DFT results

- AlGeO₃ (P3̄1m, no. 162): HSE06 hybrid DFT calculated minimum direct band gap 5.04 eV, calculated Eg^SOC 5.04 eV, density 4.21 g/cm^3, energy relative to competing phases 6 meV per atom